When the reactant complex of the gas-phase reaction Mo(N(CH3)2)4 + SiH3OH → Mo(N(CH3)2)3(OSiH3) + HN(CH3)2 (singlet; second reactant: a molecular model of a lone silanol, in its smallest model; surface modeled: silica) is calculated with ωB97X-D3(BJ), the distance between the Mo and N atoms whose bond is broken in the reaction is 1.94 angstrom, the molybdenum-nitrogen bond order from Mayer analysis for the bond that the reaction breaks is 0.98, the distance between the H and O atoms whose bond is broken in the reaction is 0.96 angstrom, the hydrogen-oxygen bond order from Mayer analysis for the bond that the reaction breaks is 0.92, the d(Mo–O) for the bond formed by the reaction is 2.32 angstrom and the Mayer bond order for the molybdenum–oxygen bond established in the course of the reaction is 0.27.
We ran ωB97X-D3(BJ) on gaseous Mo(NMe2)2⁺ (quartet, cation of: bis(dimethylamido)molybdenum) and found that its distance from the molybdenum centre to a ligand nitrogen atom is 1.860 angstrom and its angle subtended at Mo by two N atoms is 131 °.
We ran ωB97X-D3(BJ) on the gas-phase reaction MoH2Cp2 + Si(NH2)4 → MoH2(NHSi(NH2)3)Cp + CpH (second reactant: a molecular model of an amino group; surface modeled: silicon nitride) (remark: the new group bends back onto the metal, which a surface may not allow) and found that its newly formed Mo–N bond distance in product 1 is 1.99 angstrom, its BO_Mayer(Mo–N) of the new bond in product 1 is 0.86 and its q_Hirshfeld(Mo) in product 1 is 0.41 e.
We ran ωB97X-D3(BJ) on gaseous Mo(NtBu)H2⁺ (doublet, cation of: (tert-butylimido)dihydridomolybdenum) and found that its d(Mo–N) is 1.644 angstrom, its distance from the molybdenum centre to a ligand hydrogen atom is 1.662 angstrom, its angle subtended at Mo by two H atoms is 95 ° and its H–Mo–N interatomic angle is 92 °.
We ran ωB97X-D3(BJ) on the gas-phase ligand-transfer reaction between MoO2I2 and SiH3N(CH3)2 that yields MoO2(N(CH3)2)I and SiH3I and found that its newly formed Mo–N bond distance in product 1 is 1.89 angstrom, its BO_Mayer(Mo–N) of the new bond in product 1 is 1.06, its q_Hirshfeld(Mo) in product 1 is 0.81 e, its length of the newly formed Si–I bond in the second product is 2.42 angstrom, its Si–I Mayer bond order in the second product (new bond) is 1.14 and its charge on the silicon centre in the second product by Hirshfeld partitioning is 0.28 e.
We ran ωB97X-D3(BJ) on gaseous Mo(NMe2) (name: (dimethylamido)molybdenum) and found that its d(Mo–N) is 1.964 angstrom.
When the gas-phase reaction MoO2Br2 + Si(NH2)(OSiH3)3 → MoO2(NH2)Br + SiBr(OSiH3)3 (second reactant: a molecular model of an amino group on oxide; surface modeled: silicon oxynitride) is calculated with ωB97X-D3(BJ), the newly formed Mo–N bond distance in product 1 is 1.91 angstrom, the BO_Mayer(Mo–N) of the new bond in product 1 is 1.11, the q_Hirshfeld(Mo) in product 1 is 0.88 e, the length of the newly formed Si–Br bond in the second product is 2.22 angstrom, the Si–Br Mayer bond order in the second product (new bond) is 1.08 and the Hirshfeld charge of the reaction-site Si atom in the second product is 0.55 e.
When gaseous Mo(NtBu)2(StBu)2 is calculated with PBE0-D3(BJ), the Mo-N bond distance, center to ligand is 1.728 angstrom, the Mo-S bond distance, center to ligand is 2.333 angstrom, the q_IAO of the central Mo is 1.13 e and the atoms-in-molecules (AIM) charge of the central Mo atom is 2.03 e.
When gaseous Mo(NtBu)H (name: (tert-butylimido)hydridomolybdenum) is calculated with ωB97X-D3(BJ), the d(Mo–N) is 1.717 angstrom, the distance from the molybdenum centre to a ligand hydrogen atom is 1.789 angstrom and the H–Mo–N interatomic angle is 130 °.
We ran ωB97X-D3(BJ) on the product complex of the gas-phase silylation Mo(N(CH3)2)4 + SiH4 → Mo(N(CH3)2)3(SiH3) + HN(CH3)2 (singlet) and found that its distance between the Mo and N atoms whose bond is broken in the reaction is 2.43 angstrom, its molybdenum-nitrogen bond order from Mayer analysis for the bond that the reaction breaks is 0.29, its distance between the H and Si atoms whose bond is broken in the reaction is 2.81 angstrom, its hydrogen-silicon bond order from Mayer analysis for the bond that the reaction breaks is 0.00, its d(Mo–Si) for the bond formed by the reaction is 2.50 angstrom and its Mayer bond order for the molybdenum–silicon bond established in the course of the reaction is 0.99.
When the gas-phase reaction MoCl5 + Si(NH2)4 → Mo(NH2)Cl4 + SiCl(NH2)3 (second reactant: a molecular model of an amino group; surface modeled: silicon nitride) is calculated with ωB97X-D3(BJ), the newly formed Mo–N bond distance in product 1 is 1.86 angstrom, the BO_Mayer(Mo–N) of the new bond in product 1 is 1.41, the q_Hirshfeld(Mo) in product 1 is 0.70 e, the length of the newly formed Si–Cl bond in the second product is 2.07 angstrom, the Si–Cl Mayer bond order in the second product (new bond) is 1.10 and the charge on the silicon centre in the second product by Hirshfeld partitioning is 0.44 e.
We ran ωB97X-D3(BJ) on the product complex of the gas-phase silylation Mo((CH3)3CN)2(N(CH3)2)2 + Si2H6 → Mo((CH3)3CN)2(N(CH3)2)(SiH3) + SiH3N(CH3)2 (singlet) and found that its distance between the Mo and N atoms whose bond is broken in the reaction is 2.21 angstrom, its molybdenum-nitrogen bond order from Mayer analysis for the bond that the reaction breaks is 0.46, its scissile Si–Si bond distance is 4.97 angstrom, its Si–Si Mayer bond order (breaking bond) is 0.00, its d(Mo–Si) for the bond formed by the reaction is 2.53 angstrom and its Mayer bond order for the molybdenum–silicon bond established in the course of the reaction is 0.86.
We ran ωB97X-D3(BJ) on gaseous Mo(NtBu) (name: (tert-butylimido)molybdenum) (remark: a ground state's spin is unsure) and found that its d(Mo–N) is 1.665 angstrom.
We ran ωB97X-D3(BJ) on the protonolysis reaction MoO2F2(g) + N2H4(g) → MoO2(NH2NH)F(g) + HF(g) and found that its newly formed Mo–N bond distance in product 1 is 1.94 angstrom, its BO_Mayer(Mo–N) of the new bond in product 1 is 1.16, its q_Hirshfeld(Mo) in product 1 is 0.95 e, its length of the newly formed H–F bond in the second product is 0.93 angstrom and its H–F Mayer bond order in the second product (new bond) is 0.97.
When gaseous Mo(NtBu)Cl2 (name: (tert-butylimido)dichloromolybdenum) is calculated with ωB97X-D3(BJ), the d(Mo–N) is 1.680 angstrom, the distance from the molybdenum centre to a ligand chlorine atom is 2.291 angstrom, the angle subtended at Mo by two Cl atoms is 128 ° and the Cl–Mo–N interatomic angle is 116 °.
When gaseous Mo(NtBu)2Br2 (name: dibromobis(tert-butylimido)molybdenum) is calculated with ωB97X-D3(BJ), the distance from the molybdenum centre to a ligand nitrogen atom is 1.702 angstrom, the distance from the molybdenum centre to a ligand bromine atom is 2.431 angstrom, the angle subtended at Mo by two Br atoms is 120 °, the Br–Mo–N interatomic angle is 107 ° and the angle subtended at Mo by two N atoms is 110 °.
When gaseous Mo(NtBu)2(OH)⁻ (singlet, anion of: bis(tert-butylimido)(hydroxo)molybdenum) is calculated with ωB97X-D3(BJ), the distance from the molybdenum centre to a ligand nitrogen atom is 1.749 angstrom, the d(Mo–O) is 1.960 angstrom, the angle subtended at Mo by two N atoms is 115 ° and the N–Mo–O interatomic angle is 122 °.
When gaseous Mo(NtBu)(OH)2 (name: (tert-butylimido)dihydroxomolybdenum) is calculated with ωB97X-D3(BJ) (remark: a ground state's spin is unsure), the d(Mo–N) is 1.689 angstrom, the distance from the molybdenum centre to a ligand oxygen atom is 1.871 angstrom, the N–Mo–O interatomic angle is 116 ° and the angle subtended at Mo by two O atoms is 127 °.
We ran ωB97X-D3(BJ) on gaseous Mo(NtBu)2⁺ (doublet, cation of: bis(tert-butylimido)molybdenum) and found that its distance from the molybdenum centre to a ligand nitrogen atom is 1.696 angstrom and its angle subtended at Mo by two N atoms is 109 °.
We ran ωB97X-D3(BJ) on the product complex of the gas-phase protolysis Mo(N(CH3)2)4 + HCl → Mo(N(CH3)2)3Cl + HN(CH3)2 (singlet) and found that its distance between the Mo and N atoms whose bond is broken in the reaction is 2.47 angstrom, its molybdenum-nitrogen bond order from Mayer analysis for the bond that the reaction breaks is 0.25, its distance between the H and Cl atoms whose bond is broken in the reaction is 2.39 angstrom, its hydrogen-chlorine bond order from Mayer analysis for the bond that the reaction breaks is 0.04, its d(Mo–Cl) for the bond formed by the reaction is 2.39 angstrom and its Mayer bond order for the molybdenum–chlorine bond established in the course of the reaction is 0.85.
When gaseous Mo((CH3)3CN)2Cl2 is calculated with PBE0-D3(BJ), the Mo–N distance, centre to ligand is 1.712 angstrom, the Mo–Cl distance, centre to ligand is 2.289 angstrom, the q_IAO(Mo) of the central atom is 1.28 e and the QTAIM charge on the central Mo atom is 2.20 e.
We ran PBE0-D3(BJ) on gaseous Mo(NMe2)4 and found that its Mo-N bond distance, center to ligand is 1.934 angstrom, its q_IAO of the central Mo is 1.11 e and its atoms-in-molecules (AIM) charge of the central Mo atom is 1.90 e.